Computed values

Crystal	Space group	Case	Theory	Remark	E_f [eV/atom]
Sn8CuAu	C222	-	SevenNet-0 (machine-learned potential)	-	-0.04
Pb2In2O5	Ima2	-	DFT (PBE)	-	-1.26
AlGa2In3Sb6	P3m1	-	revTPSS	doubtful: it includes the strain energy of another functional's geometry	-0.03
GaInPSb	Ima2	-	PET-OMAD-S (machine-learned potential)	-	-0.13
W4NbTaTi2	P2/m	-	DFT (PBEsol)	-	-0.03
Sc2AlN3	I4/mmm	-	DFT (LDA)	-	-1.97
ZrAl2PbO6	P4/mmm	-	DFT (r2SCAN)	-	-2.82
Ga2Pd3Sb2	C2/m	-	PET-OMat-S (machine-learned potential)	-	-0.42
SnCoAu2	Fm-3m	-	MACE-MPA-0 (machine-learned potential)	-	0.21
TiHfPb2Se6	Pmm2	-	DFT (PBE)	-	-0.77
Au2AgLiI8	P-1	-	DFT (LDA)	doubtful: it includes the strain energy of another functional's geometry	-0.61
SnCdAu2S4	I-42m	-	DFT (r2SCAN)	-	-0.28
Ga2SnO4	Ama2	-	MACE-MPA-0 (machine-learned potential)	-	-1.83
ZrSi4N5	R-3m	-	AM05	doubtful: it includes the strain energy of another functional's geometry	-0.55
Au2In6Sn	P-3m1	P3m1 order with 17% unlike pairs	DFT (PBE)	doubtful: it includes the strain energy of another functional's geometry	-0.11
Al3GaP2Sb2	P-4m2	-	SevenNet-l3i5 (machine-learned potential)	-	-0.35